Compound & Symmetry & Functional & Remark & Result \\
\hline
HfVS2Te2 & P-6m2 & r2SCAN+rVV10 & without LO-TO splitting & maximum zone-center phonon frequency (no LO-TO splitting) 376 cm^-1 \\
Hg2Zn3S3Te2 & R3m & vdW-DF3-opt1 & - & formation energy from the elements -0.39 eV/atom \\